Computed values

Compound; Symmetry; Case; Method; Remark; Result
removal of the CH3C(CH2)C(CH2)CH2 ligand from adsorbed Ru(CH3C(CH2)C(CH2)CH2) on Ru(10-15) to form Ru* + CH3C(CH2)C(CH2)CH2*; -; -; RPBE//rev-vdW-DF2; this method puts whole depositions too far uphill; ΔE_rxn (species adsorbed separately) 0.23 eV
Al3Ti on Al-terminated Al3Ti(110) (thermal ALD, pulse order: Ti(C6H6)2, Al(CH3CH(CH2)CH3)3); -; doses: 10 Pa for 2 s then 100 Pa for 10 s, with 5 s purges; a mean-field microkinetic model on rev-vdW-DF2 (worse than guessing on published processes); "this model missed its lab check; the model has no sink for the precursor's carbon, so any that stays limits growth; no growth of Al3Ti, with solid Al4C3 favoured; that may be false, as this functional puts deposition too far uphill; the co-reactant alone keeps depositing its own metal; not yet steady; the lack of growth may be false, as a ligand can't leave in the model"; "net GPC (Al, 100 °C) 0.47 atoms/nm²; net GPC (Ti, 100 °C) 0.00 atoms/nm²"
β-Si3N4; P63/m; Ge on N's site, on the N site with 3 Si neighbours at a mean 1.73 Å, net spin 0 μB at charge +1 and 1 μB at charge 0; r2SCAN; "one charge is never the lowest (negative U); such barriers missed their lab check, and real ones can be far lower"; Marcus barrier for conduction-band electron capture by the +1 charge state 0.25 eV
dissociation of adsorbed CH2 into adsorbed CH and H on C-precovered Ir(111) (3.9 C atoms per nm²); -; 1.03 nm² cell; harmonic transition-state theory on r2SCAN+rVV10//rev-vdW-DF2; "the same calculation in rev-vdW-DF2 missed its lab check on clean surfaces' barriers; an adsorbed state may be short-lived; the search may have missed a lower arrangement of the layer"; "log10(kf/s⁻¹) at 200 °C 13.0; log10(kf/s⁻¹) at 300 °C 13.1; log10(kf/s⁻¹) at 400 °C 13.1"